First-principles data

Q: What does r2SCAN on HSE06 geometries give for a substitutional iron impurity at the gallium site in β-Ga₂O₃ in No. 12 (charge 0, spin 5/2, on the Ga site with 6 O at a mean 2.00 Å, about Cs symmetry, nucleus: Ga with 4 O at 1.83 to 1.86 Å, 3.34 Å from the atom with the most spin, mean of 2 alike)?
A: The nuclear quadrupole coupling constant (NQCC) of gallium-69 is 15.6 MHz and the spin density integrated over the atom's Voronoi cell is 0.006 electrons.

Task: estimate the HSE06 result for polar orthorhombic (space group No. 29) ZrO₂ with Sc on 6.25% of cation sites, compensating V_O on 1.56% and uncompensated V_O on 3.12% of O sites (zero external stress, one Zr₃₀Sc₂O₆₁ SQS supercell, one domain, index 1 for the long axis and 3 for the polar axis, pointing along P relative to fluorite) (remark: not checked against measurements).
Answer: piezoelectric tensor component d33 -2.5 pm/V, piezoelectric tensor component d31 -3.0 pm/V, piezoelectric tensor component d32 -2.0 pm/V, piezoelectric tensor component d15 -3.1 pm/V, piezoelectric tensor component d24 7.8 pm/V and effective piezoelectric coefficient d33,f of a clamped film along c -4.00 pm/V

Q: What does r2SCAN give for an In atom (neighbours O at 2.05, 2.06, 2.14, 2.14 and 2.20 Å; nearest metal In at 3.23 Å; 2.59 Å from the defect) at an O vacancy (charge +2; the missing O was bonded to 3 In; nearest metals In at 2.1 Å, In at 2.2 Å, In at 2.6 Å, In at 2.7 Å and Zn at 3.6 Å) in amorphous In-Ga-Zn oxide (In:Ga:Zn = 3:1:2) (remark: such values missed their lab check, which had only other elements; a learned potential made the glass)?
A: The nuclear quadrupole interaction constant C_Q(¹¹⁵In) is 251 MHz and the electric-field-gradient (EFG) asymmetry η is 0.16.

Task: estimate the ωB97X-D3(BJ) result for gaseous TiF2(NMe2)2⁺ (doublet, cation of: bis(dimethylamido)difluorotitanium).
Answer: ZPVE 4.571 eV

Q: What does HSE06 on r2SCAN geometries give for a Zn atom (bonded to 4 O at 1.93 to 2.13 Å) in amorphous In-Ga-Zn oxide (In:Ga:Zn = 5:1:6) (defect-free, quenched sample 4) (remark: such values missed their lab check; a learned potential made the glass)?
A: The ⁶⁷Zn quadrupole coupling constant (C_Q) is 26.9 MHz.

Task: estimate the PBEsol + Boltzmann transport result for Si-terminated fluorite NiSi2(111) with a flat, clean surface (termination with the outermost layer 1.55 Å above the (Si) layer beneath it, primitive surface unit cell) (remark: the same calculation in r2SCAN missed its lab check on pure metals).
Answer: surface diffuseness 1 − p (0 = fully specular) 0.522, (ρ_film − ρ_0)·t/2 for a thick film with two identical surfaces 14.77 μΩ cm nm, 1 - p, unrelaxed (0 for a specular surface) 0.524 and (ρ_film − ρ_0)·t/2 for a thick film with two identical, totally diffuse surfaces 28.32 μΩ cm nm

Q: What does r2SCAN+rVV10 give for CO/MgO(100), clean surface (adsorbed without dissociation, 0.71/nm²)?
A: The q_ads (Bader, net) is -0.07 e and the E_vac(after adsorption) − E_vac(before adsorption) is -0.03 eV.

Q: What does B2GP-PLYP-D3(BJ)//ωB97X-D3(BJ) give for electron-impact ion-pair dissociation of gas-phase [CuBr]2 into CuBr⁺ and CuBr⁻ (remark: not checked against measurements)?
A: The minimum energy thermochemically required for the reaction at 0 K is 10.56 eV.

Q: What does HISS give for a substitutional tin impurity at the gallium site complexed with hydrogen in an interstitial position in monoclinic InGaZnO₄ in No. 10 (ordered cations, spin moment of 1 μB in the +1 charge state and 0 μB in the 0 charge state, with the 0 state in a metastable geometry) (remark: one charge is never the lowest (negative U); the pair isn't bound at some charges; such values missed their lab check)?
A: The ΔE_rel at q = +1, initial geometry q = 0 is 1.55 eV.

Task: estimate the r2SCAN on r2SCAN+rVV10 geometries result for a surface Al atom (bonded to 5 O, and to N of the adsorbate; 0.9 Å below the adsorbate-free surface's top heavy atom) beside the adsorbed product of the step OH* + aniline → NHPh* + H2O on hydroxylated α-Al₂O₃(0001) termination with 15.3 μ-OH/nm² (θ = 0.73 nm⁻²) (remark: the product may have lower forms).
Answer: ground-state QTAIM charge of Al 2.50 e and Q_Bader of Al (final state, incl. core-hole charge) 2.96 e

Task: estimate the LC-ωPBE-D3(BJ)/SMD//B3LYP-D4 result for the aqueous cleavage of the Ga-P bond of GaCl2(H2O)-PH2 (a cluster model of GaP) by acid hydrolysis with H3O⁺ (3 further explicit waters, etchant at 1 mol/L, hydrolysis) (remark: this method missed its lab check; the metal has fewer neighbors than in many solids, so may react far more easily than its film; the metal may hold too few waters; ωB97M-V's barriers on metals are below measured ones).
Answer: free energy of activation ΔG_act (25 °C, max. rise from reactants or any prior minimum) 47.1 kJ mol⁻¹ and log10(k_Eyring/s⁻¹) per bond at 25 °C with 1 mol/L etchant 4.5

Task: estimate the r2SCAN result for N_O in amorphous In-Ga-Zn-O (In:Ga:Zn = 2:1:2) (charge state 0, N–Ga bond length 1.93 Å, N–In bond lengths 2.11 and 2.16 Å) (remark: a learned potential made the glass).
Answer: Bader charge q_Bader of that N -1.12 e

Q: What does rev-vdW-DF2//r2SCAN+rVV10 give for the reaction Mo(CO)6 → Mo(CO)5* + CO at a full inhibitor layer of CF3COOH (bound by CF3COOH + OH* → C2O2F3* + H2O; 3.4 per nm²), less one molecule per cell, on amorphous SiO2 with 4.1 OH per nm² (1.45 nm² cell) (remark: not checked against measurements; one patch of a glass that a learned potential made; the slab has a lower form)?
A: The energy of the transition state with respect to the separated reactants is 0.98 eV, the activation energy E_a referenced to the adsorbed state is 1.47 eV, the ΔE_TS = E_TS(with inhibitor) − E_TS(without inhibitor), best site on each surface is 0.45 eV, the energy change of reaction from isolated reactants to adsorbed products is 0.62 eV and the ΔE, separated reactants → separated products is 0.81 eV.

Task: estimate the PBE0-D3(BJ)//ωB97X-D3(BJ) result for electron-attachment-induced SH loss from gas-phase SiH₂(SH) giving SiH₂⁻ (remark: not checked against measurements).
Answer: minimum energy thermochemically required for the reaction at 0 K 1.82 eV

Task: estimate the ωB97M-V//ωB97X-D3(BJ) result for gaseous AlH3(NH3) (name: amminetrihydridoaluminium).
Answer: H 1s character of the orbital vacated on vertical ionization 71 %, Al 3p character of the orbital vacated on vertical ionization 26 % and root-mean-square (RMS) radius of the orbital from which the electron is removed in vertical ionization 1.7 Å

Q: What does transition-state theory on r2SCAN+rVV10 give for the reaction Zr(NMe2)4 → C8H23N4Zr* + H* (by C-H scission; Zr(NMe2)4 = tetrakis(dimethylamido)zirconium) at a full inhibitor layer of bis(dimethylamino)dimethylsilane (bound by SiMe2(NMe2)2 → SiC4H12N* + C2H6N*; 1.3 per nm²), less one molecule per cell, on clean W(110) (1.48 nm² periodic slab, gas held at 10 Pa) (remark: not checked against measurements; with estimated vibrations)?
A: The lg(k_rev/s⁻¹), T = 250 °C is 1.6 and the log10 of the reactive sticking probability at 250 °C is 0.0.

Q: What does ωB97M-V/SMD//B3LYP-D4 give for the aqueous cleavage of the Ge-O bond of Ge(OH)3-OH by H2O2 (keeping its O-O bond) (with 3 extra explicit water molecules and 1 M etchant, via an associative route) (remark: this method missed its lab check)?
A: The reactant-complex free energy at 25 °C, referenced to the free reactants is 18.6 kJ mol⁻¹, the ΔG(separated reactants → TS1) for Ge-O formation with 2 H transfers at 25 °C is 66.6 kJ mol⁻¹, the Gibbs free energy at 25 °C of adduct intermediate Int1 referenced to the infinitely separated reactants is 55.5 kJ mol⁻¹, the Gibbs free energy of the second intermediate (adduct) relative to the separated reactants at 25 °C is 36.9 kJ mol⁻¹, the Gibbs free energy of TS3 (Ge-O bond cleavage) relative to the separated reactants at 25 °C is 45.1 kJ mol⁻¹ and the G(product complex) − G(separated reactants) at 25 °C is 31.9 kJ mol⁻¹.

Q: What does ωB97M-V//PBE0-D3(BJ) give for the gas-phase reaction VBr4 + H2O → VBr3(OH) + HBr (remark: not checked against measurements)?
A: The enthalpy of reaction at 298 K is 5.0 kJ mol⁻¹, the Gibbs free energy change of the reaction at 298 K and 1 bar is 0.0 kJ mol⁻¹, the Gibbs free energy change of the reaction at 500 K and 1 bar is -5 kJ mol⁻¹ and the Gibbs free energy change of the reaction at 700 K and 1 bar is -11 kJ mol⁻¹.

Q: What does r2SCAN on rescaled PBEsol geometries give for a suspended 0.74 nm diameter [110]-oriented nanowire of cubic Pt in No. 225 (8 atoms per period) (remark: functionals differ widely on its moments; another spin state competes)?
A: The largest local magnetic moment on any atom is 0.74 μ_B, the min. on-site moment μ_min (negative if antiparallel to μ_max) is 0.34 μ_B and the net total of the atom-resolved magnetic moments (8-atom cell) is 3.43 μ_B.

Task: estimate the r2SCAN with spin–orbit coupling + Boltzmann transport with a constant mean free path result for antiperovskite Y₃TlC in No. 221 (geometry optimized at the r²SCAN level) (remark: the same calculation in r2SCAN missed its lab check; its Fermi surface is small, so slight doping could change this greatly).
Answer: Hall carrier concentration n_H at 295 K (from the magnitude of the mean R_H) 0.0358 ×10²² cm⁻³ and μ_H(295 K) per nm of mean free path 3.15 cm² V⁻¹ s⁻¹

Q: What does rev-vdW-DF2 on r2SCAN+rVV10 geometries give for single Li atom on freestanding graphene containing a V6 pore (one missing hexagon) (remark: the same calculation in r2SCAN+rVV10 missed its lab check)?
A: The adsorption energy at the most stable site, relative to the isolated atom (positive = bound) is 3.92 eV and the energy of the most strongly bound site measured from the adatom state on the pristine sheet is -2.61 eV.

Q: What does r2SCAN give for oxygen-vacancy–hydrogen complex near the interface of an amorphous SiO₂ film on amorphous InGaZnO₄ (1.6 Å into the a-SiO₂ from interface 1) (remark: one site in one model; the passivant doesn't stay bonded at the defect; this method missed its lab check)?
A: The O-H bond length, charge state +3 is 0.969 Å, the harmonic-approximation O-H stretch wavenumber ν̃ at q = +3 is 3696 cm^-1, the anharmonic O-H stretch wavenumber, charge state +3 is 3516 cm^-1, the harmonic ν(O-D) at q = +3 is 2691 cm^-1 and the anharmonic O-D LVM wavenumber, q = +3 is 2595 cm^-1.

Q: What does one-shot HSE06 on r2SCAN+rVV10 orbitals and geometries give for a substrate-free ZrO₂ film 8 cation layers thick, cut parallel to the (011) plane of the monoclinic P21/c crystal (3 O replaced by 2 F apiece on each surface per 38 Å² cell) (remark: not checked against measurements; the k-mesh can miss a band edge)?
A: The E_vac − E_CBM(bulk) averaged over both faces is 5.06 eV.

Q: What does LAK give for orthorhombic NiGe₂ in No. 64 (r2SCAN-optimized geometry, lattice parameters a > b > c)?
A: The mean Fermi velocity v_F is 7.04 ×10⁵ m/s.

Q: What does rev-vdW-DF2 give for Ir(CH2CHCH2)2 adsorbed on Si-terminated IrSi(011) (axes b < a < c) (remark: this method missed its lab check)?
A: The ΔE_f (vs. Ir(s), CH₄(g), H₂(g)) is 4.79 eV.

Task: estimate the ωB97X-D3(BJ) result for the gas-phase formation of CH₃OSi(OCH₃)(SiH₃)OCH₃ and CH₃OH from Si(OCH₃)₄ and SiH₄ by silylation.
Answer: singlet TS entropy relative to isolated reactants (T = 298 K, p = 1 bar) -149.9 J/(mol K) and ZPE(TS) − ΣZPE(isolated reactants) for the singlet path 3.5 kJ mol⁻¹

Task: estimate the HISS + transition-state theory with a kT/h prefactor result for missing O atom near the interface of amorphous HfO₂ with amorphous In₃GaZn₂O₈ (6.4 Å into the amorphous In3GaZn2O8 from interface 1, total charge +1, reaction: H in the O vacancy → the vacancy + H on a nearby anion) (remark: one path at one site in one model; not checked against measurements).
Answer: log10 of the forward rate constant (s⁻¹) from the ZPE-corrected barrier at 125 °C -3.9, log10 of the forward rate constant (s⁻¹) from the ZPE-corrected barrier at 400 °C 3.2, log10 k_r (s⁻¹, ZPE-corrected, T = 125 °C) 5.5 and log10 k_r (s⁻¹, ZPE-corrected, T = 400 °C) 8.8

Task: estimate the HSE06 on r2SCAN geometries result for InP (F-43m) with Ge on 3.12% of the P sites (6.1×10²⁰ cm⁻³) (periodic array of neutral dopants, at the undoped r2SCAN+rVV10 lattice, no spin-orbit coupling) (remark: not checked against measurements).
Answer: number of free holes per dopant atom 1 and computed band gap E_g of the undoped host 1.397 eV

Q: What does PBE0-D3(BJ)//ωB97X-D3(BJ) give for the homogeneous gas reaction VOCl₃ + H₂O → V(OH)₂Cl₃ (addition route) (remark: not checked against measurements)?
A: The ΔH_rxn at 298 K is 69.2 kJ mol⁻¹.

Q: What does PBEsol give for the band of the symmetric Si-C stretch of CH3 bonded to Si (mixed with the rock of CH3 bonded to Si; 2 modes per cell) at the reacting site after the step N-H* + SiMe3(NMe2) → N-SiMe2(NMe2)* + CH4 on β-Si₃N₄(0001) with surface densities of 6.0 nm⁻² for NH₂ and 6.0 nm⁻² for NH (cell area 1.5 nm²) (remark: not checked against measurements; the product may have lower forms)?
A: The IR intensity per cell from the dynamic dipole normal to the surface is 2.5 km/mol.

Task: estimate the LAK on r2SCAN geometries result for Si3Ge (P-4m2) with In on 6.25% of the Ge sites (7.5×10²⁰ cm⁻³) (ordered alloy, periodic array of neutral dopants, at the undoped r2SCAN lattice, no spin-orbit coupling) (remark: not checked against measurements).
Answer: computed band gap E_g of the undoped host 0.929 eV

Q: What does ωB97M-V//ωB97X-D3(BJ) give for the reaction ZnH(OH)(g) + e⁻ → ZnH(g) + OH⁻(g) (remark: not checked against measurements)?
A: The minimum energy thermochemically required for the reaction at 0 K is 2.64 eV.